First-principles data

rhombohedral HgZn$_5$Te$_6$ in #146, Sb dopant on a Te site (site 2 of 4), 1 in 12 by HSE06 (remark: doubtful) → calculated widest gap near the Fermi level 1.436 eV
tetragonal CuIn$_2$ in #142, neutral Cu vacancy, 24-atom cell, In-rich by r2SCAN → formation energy 0.19 eV
tetragonal MgLaSn$_2$ in #121, Cd dopant on a Mg site, 1 in 8 by BLYP (remark: doubtful: it includes the strain energy of another functional's geometry) → substitution energy 0.30 eV
GaBPSb in Cm, Sn substituting for Sb (site 3 of 3), 1 in 6 by r²SCAN+SOC → density of states within about 0.4 eV of the Fermi level 0.093 states/eV per atom
tetragonal Ti$_2$Pt$_2$NiCuAl$_2$ in #115, Ga dopant on a Cu site, 1 in 4 by r²SCAN+rVV10 → density of states within about 0.4 eV of the Fermi level 0.545 states/eV per atom
rhombohedral Ag$_2$Cu$_2$In in #166, (10$\bar{1}$1) slab, 7.5 Å film by LDA → calculated band gap 0.00 eV
delafossite LaCuO2 in R-3m by GW (G0W0@PBEsol) → calculated widest gap near the Fermi level 3.435 eV, calculated gap between filled and empty levels 3.435 eV
monoclinic Ca$_2$GeS$_4$ in #4, N dopant on a S site (site 3 of 4), 1 in 16 by PBEsol → substitution energy 3.04 eV
monoclinic vanadium tetraphosphide (VP$_4$) in #12, (001) slab, 4.9 Å film by LDA → work function 5.43 eV
rock-salt cerium nitride, (110) slab, 3.5 Å film by r2SCAN → mean distance to the nearest neighbour 2.195 Å, distance between the film's outermost nuclei 1.856 Å, shortest distance between two atoms 2.195 Å
orthorhombic Ta$_3$Nb$_2$Fe in #65, neutral Ta vacancy (next to 2 Fe, 6 Nb and 6 Ta), 24-atom cell by r2SCAN → mean outward shift of the defect site's first shell of neighbours -0.037 Å, largest shift of a host atom 0.129 Å
Zr2Sn3S10 in P-3m1, In substituting for Sn (site 2 of 2), 1 in 9 by r²SCAN+D3(BJ) → substitution energy 0.80 eV
rhombohedral NaTbS$_2$ in #166 by r2SCAN → net magnetic moment 1.50 μB/atom
akimotoite (MgSiO3) in R-3, Pd substituting for Si, 1 in 14 by MACE-MPA-0 (machine-learned potential) → substitution energy 7.13 eV
GaAlNP in Pmc21, (110) surface, 6.1 Å film by HSE06 → calculated smallest direct gap 3.438 eV
monoclinic Ca$_2$Ti$_3$O$_8$ in #12, (110) slab, 5.2 Å film by HISS → calculated smallest direct gap 5.407 eV